DFT results

## GeSb2Se2Te2 (No. 160)
DFT-LDA results
remark: doubtful: the gap is so narrow that the bands may be inverted
orientationally averaged effective hole mass (harmonic average): 0.928 mₑ

## MgZn3Sn2Si2N8 (C2)
DFT (PBE) results
orientationally averaged effective hole mass (harmonic average): 1.201 mₑ
excess enthalpy over a mechanical mixture of I-4 Mg2SnSiN4 and I-4 Zn2SnSiN4: -2.424 meV/atom

## AlIn3P2As2 (No. 42)
r2SCAN meta-GGA results
orientationally averaged effective hole mass (harmonic average): 0.179 mₑ

## GaLu3O6 (No. 146)
DFT (PBEsol) results
remark: doubtful
orientationally averaged effective hole mass (harmonic average): 2.401 mₑ

## YScTa2O8 (No. 3)
DFT (PBE) results
remark: doubtful
orientationally averaged effective hole mass (harmonic average): 2.649 mₑ

## W4Se7S (No. 160)
PBE+D3(BJ) results
orientationally averaged effective hole mass (harmonic average): 0.809 mₑ

## Ga5P4Sb (No. 44)
GLLB-SC results
orientationally averaged effective hole mass (harmonic average): 0.293 mₑ

## Al5PAs3Sb (No. 8)
r2SCAN+D3(BJ) results
orientationally averaged effective hole mass (harmonic average): 0.345 mₑ

## Si3Ge9N16 (P1)
DFT (PBE) results
remark: doubtful
orientationally averaged effective hole mass (harmonic average): 1.481 mₑ

## 2H-lead diiodide (No. 164), sheet, N = 2 layers
PBE+D3(BJ) results
orientationally averaged effective hole mass (harmonic average): 2.145 mₑ

## Mg3ZnSnSiO8 (No. 160)
r2SCAN meta-GGA results
remark: doubtful: two programs disagree under PBEsol
orientationally averaged effective hole mass (harmonic average): 1.922 mₑ

## β-gallium(II) sulfide, sheet, 1-layer-thick film
DFT-LDA results
orientationally averaged effective hole mass (harmonic average): 2.364 mₑ

## Ga2TeS (No. 160), sheet, N = 2 layers
rev-vdW-DF2 results
remark: doubtful: the gap is so narrow that the bands may be inverted
orientationally averaged effective hole mass (harmonic average): 0.185 mₑ

## Be3ZnS2Se2 (R3m)
DFT (PBEsol) results
orientationally averaged effective hole mass (harmonic average): 0.425 mₑ
isotropic shear modulus μ (Hill approximation): 47.98 GPa
Young's modulus E in the Hill approximation: 120.5 GPa
C11: 148.7 GPa
C12: 47.23 GPa

## W2Se3Te (C2/m), sheet, 1 layer
vdW-DF-cx results
orientationally averaged effective hole mass (harmonic average): 0.507 mₑ

## Sc3Y2AlN6 (C2)
DFT (PBE) results
orientationally averaged effective hole mass (harmonic average): 0.702 mₑ
isotropic shear modulus μ (Hill approximation): 107.7 GPa
Young's modulus E in the Hill approximation: 264.2 GPa
max. Γ phonon freq. (computed cell): 616.1 1/cm
excess enthalpy over a mechanical mixture of C2 ScYN2 and C2 ScAlN2: 54.94 meV/atom

## 2H-WSSe, sheet, N = 2 layers
PBE+D3(BJ) results
orientationally averaged effective hole mass (harmonic average): 1.063 mₑ

## Al4AsPSb2 (No. 8)
revPBE results
orientationally averaged effective hole mass (harmonic average): 0.222 mₑ

## Sn2BiNbO6 (No. 146), sheet, N = 2 layers
MS2 results
orientationally averaged effective hole mass (harmonic average): 0.625 mₑ

## ScGa3O6 (No. 146)
DFT (PBEsol) results
remark: doubtful: two programs disagree under PBEsol
orientationally averaged effective hole mass (harmonic average): 1.894 mₑ

## In3GaTe2Se2 (C2)
r2SCAN meta-GGA results
orientationally averaged effective hole mass (harmonic average): 0.390 mₑ

## Sb4Se3Te3, sheet
DFT (PBE) results
orientationally averaged effective hole mass (harmonic average): 0.703 mₑ

## Hf2ZrS2Se4 (Cm), sheet, 2 layers
rVV10 results
orientationally averaged effective hole mass (harmonic average): 0.211 mₑ

## RbAuI3 (C2/m)
r2SCAN meta-GGA results
orientationally averaged effective hole mass (harmonic average): 0.453 mₑ

## ScSbSe2Te (R3m)
PBE+D3(BJ) results
remark: doubtful: the gap is so narrow that the bands may be inverted
orientationally averaged effective hole mass (harmonic average): 0.188 mₑ

## Al6PSb2As3 (No. 6)
r2SCAN meta-GGA results
orientationally averaged effective hole mass (harmonic average): 0.259 mₑ
excess enthalpy over a mechanical mixture of Pm Al6PAs5 and Pm Al6PSb5: 32.15 meV/atom

## BiSbTe3 (No. 8)
r2SCAN+D4 results
remark: doubtful: the gap is so narrow that the bands may be inverted
orientationally averaged effective hole mass (harmonic average): 0.037 mₑ
measured: BiSbTe3 (R-3m): hole mass = 0.14 m_e (single crystal, cyclotron mass, p-type metallic sample, Shubnikov-de Haas oscillations)

## SnGeSi4O12 (C2)
r2SCAN+D3(BJ)-ATM results
remark: doubtful
orientationally averaged effective hole mass (harmonic average): 3.732 mₑ

## Cd3HgSe2S2 (Pm)
r2SCAN meta-GGA results
orientationally averaged effective hole mass (harmonic average): 0.229 mₑ

## tetragonal bismuthyl iodide (No. 129), sheet, 1-layer-thick film
rev-vdW-DF2 results
orientationally averaged effective hole mass (harmonic average): 0.488 mₑ

## SnPtS2Se2 (No. 6), sheet, N = 3 layers
DFT-LDA results
orientationally averaged effective hole mass (harmonic average): 0.649 mₑ

## Mo2S3Se (No. 8), sheet, N = 2 layers
GLLB-SC results
orientationally averaged effective hole mass (harmonic average): 1.263 mₑ